Simulation summary

* Fe2PtCo2NiGa2 (P-4m2): DFT-PBEsol transverse speed of sound in a polycrystal 2.747 km/s, elastic Debye temperature 401.1 K
* tetragonal Mn2PtNiN (P4/mmm), under 10 GPa: DFT-PBEsol transverse speed of sound in a polycrystal 2.888 km/s, elastic Debye temperature 437.6 K
* orthorhombic TaRh2 (Immm), at the lattice parameters of TaPd2: DFT (r2SCAN) transverse speed of sound in a polycrystal 1.796 km/s, elastic Debye temperature 242.8 K
* hexagonal Eu (P6_3/mmc): HSE12s transverse speed of sound in a polycrystal 1.066 km/s, elastic Debye temperature 94.33 K; vs experiment: Eu (Im-3m): transverse speed of sound = 1.237 km/s (293 K), Debye temperature = 118 K (low-temperature limit)
* monoclinic Mg3Y2LuN3O3 (C2/m), at the lattice parameters of Mg3LuSc2N3O3: DFT (r2SCAN) transverse speed of sound in a polycrystal 4.983 km/s, elastic Debye temperature 740.0 K
* cubic HfRuRhIn (P-43m): DFT-PBEsol transverse speed of sound in a polycrystal 2.719 km/s, elastic Debye temperature 357.2 K
* orthorhombic CaPbSn2Te4 (Imma), 62% unlike-species pairs, Imma ordering: PET-OMAD-S (machine-learned potential) transverse speed of sound in a polycrystal 1.836 km/s, elastic Debye temperature 191.6 K
* MnCo2Al (P4/mmm): PET-OMat-S (machine-learned potential) transverse speed of sound in a polycrystal 3.673 km/s, elastic Debye temperature 539.1 K
* Na3BrI2 (Cm), P1 order: PET-OMat-S (machine-learned potential) transverse speed of sound in a polycrystal 0.896 km/s, elastic Debye temperature 86.68 K
* cubic Nb (Fd-3m): HISS transverse speed of sound in a polycrystal 2.385 km/s, elastic Debye temperature 303.6 K; vs experiment: Nb (Im-3m): transverse speed of sound = 2092 m/s (293 K), Debye temperature = 281 K
* VFe2Ni5 (I4/mmm): DFT-PBEsol (remark: doubtful) transverse speed of sound in a polycrystal 3.481 km/s, elastic Debye temperature 523.0 K
* trigonal BaIrAlO6 (P-31c): SevenNet-l3i5 (machine-learned potential) transverse speed of sound in a polycrystal 2.464 km/s, elastic Debye temperature 335.0 K
* trigonal GaB2NP2 (P3m1): DFT (r2SCAN) transverse speed of sound in a polycrystal 5.990 km/s, elastic Debye temperature 863.2 K
* YMnC (P42/mmc): DFT-PBEsol (remark: not the ground state) transverse speed of sound in a polycrystal 3.531 km/s, elastic Debye temperature 467.7 K
* orthorhombic B2NP (Pmn2_1): DFT-PBEsol transverse speed of sound in a polycrystal 7.964 km/s, elastic Debye temperature 1274 K
* PNO (Cc): DFT (r2SCAN) transverse speed of sound in a polycrystal 4.656 km/s, elastic Debye temperature 654.4 K